Within optB88-vdW//rev-vdW-DF2, acac* + NH₃* → Hacac* + NH₂* on Mo(110) (Hacac: acetylacetone (enol), acac: acetylacetonate) (remark: the same calculation in rev-vdW-DF2 missed its lab check; the barrier may be too low, as DFT didn't follow the whole path) is found to have a transition-state energy relative to the separately adsorbed reactants of 1.13 eV.